Task: estimate the ωB97M-V//ωB97X-D3(BJ) result for gaseous Ir(C5Me5) (name: (pentamethylcyclopentadienyl)iridium) (remark: a ground state's spin is unsure).
Answer: Ir 5d share of the orbital emptied by vertical ionization 45 %, C 2p share of the orbital emptied by vertical ionization 44 %, H 1s share of the orbital emptied by vertical ionization 5 %, share of the orbital emptied by vertical ionization that lies outside the free atoms' occupied shells 6 % and root-mean-square radius of the orbital emptied by vertical ionization 1.9 Å

Q: What does ωB97M-V//ωB97X-D3(BJ) give for gaseous Ir(CO)(PF3) (name: carbonyl(trifluorophosphine)iridium)?
A: The Ir 5d share of the orbital emptied by vertical ionization is 52 %, the Ir 6s share of the orbital emptied by vertical ionization is 44 % and the root-mean-square radius of the orbital emptied by vertical ionization is 1.5 Å.

Q: What does ωB97M-V//ωB97X-D3(BJ) give for gaseous IrCp(PF3) (name: (cyclopentadienyl)(trifluorophosphine)iridium) (remark: a ground state's spin is unsure)?
A: The Ir 5d share of the orbital emptied by vertical ionization is 33 %, the C 2p share of the orbital emptied by vertical ionization is 30 %, the Ir 6s share of the orbital emptied by vertical ionization is 25 %, the P 3p share of the orbital emptied by vertical ionization is 4 %, the share of the orbital emptied by vertical ionization that lies outside the free atoms' occupied shells is 6 % and the root-mean-square radius of the orbital emptied by vertical ionization is 1.9 Å.

Task: estimate the ωB97M-V//ωB97X-D3(BJ) result for gaseous IrO2H (name: hydridodioxoiridium).
Answer: Ir 5d share of the orbital emptied by vertical ionization 60 %, Ir 6s share of the orbital emptied by vertical ionization 25 %, O 2p share of the orbital emptied by vertical ionization 10 % and root-mean-square radius of the orbital emptied by vertical ionization 1.3 Å

Task: estimate the ωB97M-V//ωB97X-D3(BJ) result for gaseous Ir(NMe2)3 (name: tris(dimethylamido)iridium).
Answer: Ir 5d share of the orbital emptied by vertical ionization 67 %, Ir 6s share of the orbital emptied by vertical ionization 25 %, N 2p share of the orbital emptied by vertical ionization 4 % and root-mean-square radius of the orbital emptied by vertical ionization 1.4 Å

Q: What does ωB97M-V//ωB97X-D3(BJ) give for gaseous IrH (name: iridium monohydride)?
A: The Ir 5d share of the orbital emptied by vertical ionization is 100 % and the root-mean-square radius of the orbital emptied by vertical ionization is 1.1 Å.

Task: estimate the ωB97M-V//ωB97X-D3(BJ) result for gaseous IrOF4 (name: tetrafluorooxoiridium).
Answer: Ir 5d share of the orbital emptied by vertical ionization 44 %, O 2p share of the orbital emptied by vertical ionization 33 %, F 2p share of the orbital emptied by vertical ionization 23 % and root-mean-square radius of the orbital emptied by vertical ionization 1.4 Å

Q: What does ωB97M-V//ωB97X-D3(BJ) give for gaseous Ir(MeCp)(C2H4) (name: (ethylene)(methylcyclopentadienyl)iridium)?
A: The Ir 5d share of the orbital emptied by vertical ionization is 49 %, the C 2p share of the orbital emptied by vertical ionization is 47 % and the root-mean-square radius of the orbital emptied by vertical ionization is 1.8 Å.

Q: What does ωB97M-V//ωB97X-D3(BJ) give for gaseous Ir(hfac)(CO) (name: carbonyl(hexafluoroacetylacetonato)iridium)?
A: The Ir 5d share of the orbital emptied by vertical ionization is 78 %, the Ir 6s share of the orbital emptied by vertical ionization is 19 % and the root-mean-square radius of the orbital emptied by vertical ionization is 1.2 Å.

Task: estimate the ωB97M-V//ωB97X-D3(BJ) result for gaseous Ir(OH) (name: hydroxoiridium) (remark: not a one-electron transition, so may not be a spectrum's first strong band).
Answer: Ir 5d share of the orbital emptied by vertical ionization 100 % and root-mean-square radius of the orbital emptied by vertical ionization 1.0 Å

Task: estimate the ωB97M-V//ωB97X-D3(BJ) result for gaseous Ir(Me-amd)(C2H4) (name: (N,N'-dimethylacetamidinato)(ethylene)iridium).
Answer: Ir 5d share of the orbital emptied by vertical ionization 74 %, N 2p share of the orbital emptied by vertical ionization 19 % and root-mean-square radius of the orbital emptied by vertical ionization 1.5 Å

Task: estimate the ωB97M-V//ωB97X-D3(BJ) result for gaseous Ir(NH2) (name: amidoiridium) (remark: not a one-electron transition, so may not be a spectrum's first strong band).
Answer: Ir 5d share of the orbital emptied by vertical ionization 100 % and root-mean-square radius of the orbital emptied by vertical ionization 1.0 Å